Formula	Space group	System	Functional	Remark	Result
GaAs	F$\bar{4}$3m	Au_Ga at the Ga core of the 90° Shockley partial dislocation, Burgers vector 1/6⟨112⟩, line along ⟨110⟩, glide plane (111), core structure: glide set, with the double-period reconstruction, one defect per 16.0 Å of line	DFT-r2SCAN	-	distance from Au to its nearest atom (in the bulk, charge -1) 2.49 Å; Löwdin charge of Au (in the bulk, charge -1) 0.67 e; Hirshfeld moment of Au (in the bulk, charge -1) 0.20 μB
interstitial-type O defect near the boundary of non-crystalline HfO$_2$ on non-crystalline SiO$_2$	-	within amorphous HfO$_2$, 5.3 Å off interface 1, attached to 2 O in charge state q = +2, to 3 Hf in charge state q = -2	DFT-r2SCAN	one site in one model; the defect moves or rebonds away from this site; not converged with the cell's size; the same calculation in HSE06 missed its lab check	effective correlation energy U (charge +1) -0.32 eV; effective correlation energy U (charge 0) 1.16 eV; effective correlation energy U (charge -1) -0.77 eV
amorphous phase of In-Ga-Zn-O with 5:1:6 cation stoichiometry	-	O atom (bonded to 2 In and 1 Zn; 2.73 Å from the defect) at an O vacancy with one H 2.1 Å away (charge -1; as H on metal; the missing O was bonded to 2 In and 2 Zn; the metals nearest to the vacant site are In at 1.4 Å, Zn at 2.2 Å, Zn at 2.6 Å, Zn at 2.7 Å and In at 2.7 Å)	HSE06 on r2SCAN geometries	such values missed their lab check; a learned potential made the glass; the structure isn't a minimum in HSE06; it may ionize in a larger cell; metals trap two of the electrons, and in HSE06 such forms are almost never as stable as charge +1	quadrupole coupling C_Q of ¹⁷O 4.40 MHz
bare GaN(10-10)	-	O atom (in C3H7O; bonded to C, and to Ga of the surface) of reacted iPrOH (split into C3H7O (on Ga) and H (on N)), coverage 1.01 per nm²	HSE06 ΔSCF on r2SCAN+rVV10 geometries	its lab check passed, but had no case like this; other products may be lower	core-level O 1s binding energy (from the vacuum level of the adsorbate-free surface, calibrated to one measured line) 535.17 eV
fluorinated ($\bar{1}$11) surface of monoclinic HfO$_2$ with 18.3 fluorine atoms per square nanometer	-	one impact of a neutral 35 eV Ar atom, θ$_{in}$ = 0°, aimed 0.1 Å from the topmost atom, here F, along a line 0.08 Å from F 1.8 Å above the top and 0.69 Å from Hf in the top level, surface at 0 K, depth below the host's top atom, negative if above	r2SCAN molecular dynamics	the total energy wasn't well conserved; one trajectory, not a mean	gain in potential energy (at 1 fs) 0.00 eV; gain in potential energy (at 6 fs) 0.15 eV; gain in potential energy (at 11 fs) 2.10 eV; gain in potential energy (at 16.6 fs) 12.18 eV; gain in potential energy (at 19.4 fs) 16.53 eV; gain in potential energy (at 42.1 fs) 10.59 eV
Ti_1 on W(100)	-	-	RPBE	the same calculation in r2SCAN+rVV10 missed its lab check on metal adatoms	adsorption energy from the free atom (negative if bound) -5.394 eV
Sn-doped AlP (F-43m, 7.6×10²⁰ cm⁻³, 3.12% of Al sites substituted)	-	periodic neutral impurities, r2SCAN lattice of the undoped host, spin-orbit coupling neglected	TASK on r2SCAN geometries	not checked against measurements	number of free electrons per dopant 1
In-Zn-O in the amorphous phase (In:Zn at. ratio 1:2)	-	Zn atom (bonded to 4 O; 3.68 Å from the defect) at interstitial H (charge -1; as H on metal; nearest metals Zn at 1.6 Å, Zn at 1.7 Å, In at 2.8 Å, Zn at 2.8 Å and Zn at 3.3 Å)	HSE06 on r2SCAN geometries	such values missed their lab check; a learned potential made the glass; usually not the lowest form at this charge	quadrupole coupling C_Q of ⁶⁷Zn -22.8 MHz
clean (110) surface of GaSb	-	reaction NH2N(CH3)2(g) → NH2* + N(CH3)2* (dissociative adsorption; NH2 goes to the Sb atom and N(CH3)2 to the Ga atom) at two bonded surface atoms (bare Ga and bare Sb), 1.58 nm² supercell	RPBE//r2SCAN+rVV10	r2SCAN+rVV10 missed its lab check on barriers; its electronic state is in doubt	activation barrier (from the adsorbed state) 1.60 eV; transition-state energy (relative to the separated reactants) 1.15 eV; reverse barrier 1.48 eV
B1 MgO	-	($\mathrm{Sc_{Mg}}$ + $\mathrm{F_{O}}$) complex, charge +1, spin 1/2, about C2v symmetry, nucleus: O with 6 Mg at 2.08 to 2.15 Å, 3.63 Å from the atom with the most spin, mean of 4 alike	DD-PBE0 on HSE06 geometries	-	isotropic ¹⁷O hyperfine coupling a -0.93 MHz; axial ¹⁷O hyperfine coupling b (A∥ = a + 2b) -0.32 MHz; quadrupole coupling eQVzz/h of ¹⁷O 0.40 MHz; net spin on the atom (in its Voronoi cell) 0.002 electrons
hydroxylated wz-ZnO(0001) (5.6 μ-OH nm⁻²)	-	surface Zn atom (bonded to 4 O; 1.3 Å below the adsorbate-free surface's top heavy atom; one of 3 alike) beside reacted AlEt3 (split into C4H10Al (on O) and C2H5 (on Zn)), coverage = 0.92/nm2	PBEsol ΔSCF on r2SCAN+rVV10 geometries	its lab check passed, but had no case like this; the slab has an unscreened polarization field; the slab's own field lowers the top's lines by roughly 0.2 eV against the substrate's; its calibration, in a metal, may not carry over; other products may be lower	core-level Zn 2p3/2 binding energy (from the vacuum level of the adsorbate-free surface, calibrated to one measured line) 1024.42 eV
near-interface C dangling-bond defect (three Si neighbors) in the polar-face SiO$_2$/4H-SiC stack after substitution of N for the undercoordinated atom	-	distance from interface 2 0.9 Å, within 4H-SiC, (000$\bar{1}$) C-face in contact with SiO$_2$	DFT-HSE06	one site in one model	length of the N atom's shortest bond, to Si (charge state 0) 1.768 Å
pristine Co(0001)	-	C atom (bonded to H and 2 C, and to 3 Co of the surface; one of 2 alike) of intact adsorbed Mo(C6H6)2, coverage = 1.19/nm2	r2SCAN ΔSCF on r2SCAN+rVV10 geometries	not checked against measurements; partly dissociated, with a bond stretched by over 18%	core-level C 1s binding-energy shift (relative to C bonded to H, 2 C and Mo in gaseous Mo(C6H6)2, after adding the adsorbate-free surface's work function) -0.33 eV; initial-state part of the C 1s shift (relative to C bonded to H, 2 C and Mo in gaseous Mo(C6H6)2, after adding the adsorbate-free surface's work function) 2.17 eV; final-state (screening) part of the C 1s shift (relative to C bonded to H, 2 C and Mo in gaseous Mo(C6H6)2, after adding the adsorbate-free surface's work function) -2.50 eV
alpha-Al$_2$O$_3$	-	point defect $\mathrm{Ni_{i}}$, charge +3, spin 1/2, about Ci symmetry, nucleus: O with 4 Al at 1.84 to 1.99 Å, 4.63 Å from the atom with the most spin, mean of 2 alike	DFT-HSE06	-	isotropic ¹⁷O hyperfine coupling a -1.55 MHz; axial ¹⁷O hyperfine coupling b (A∥ = a + 2b) -0.70 MHz; quadrupole coupling eQVzz/h of ¹⁷O 2.38 MHz; field-gradient asymmetry η 0.54; net spin on the atom (in its Voronoi cell) 0.004 electrons; net p spin on the atom (in its PAW sphere) 0.003 electrons
rutile SnO2	P42/mnm	Pd on Sn's site, in its lowest form at each charge	DD-r2SCAN	not checked against measurements	transition level above valence band (+1/0) 0.80 eV; pressure coefficient of the transition level's height above the valence band (+1/0) -5 meV/GPa; pressure coefficient of the transition level's depth below the conduction band (+1/0) 59 meV/GPa
H$_3$O⁺-mediated Si–O bond hydrolysis in Si(OH)$_3$–OSiH$_3$ (SiO$_2$ cluster model) in aqueous solution	-	plus 4 explicit H2O, etchant conc. 1 M, proceeding associatively	r2SCAN-D4/SMD//B3LYP-D4	this method missed its lab check; the change with temperature is unreliable; probably too high, as the hydronium must stay beside the bond	log10 of the Eyring rate per bond in s⁻¹ (80 °C, 1 mol/L of etchant) -0.2; log10 of the Eyring rate per bond in s⁻¹ (160 °C, 1 mol/L of etchant) 0.3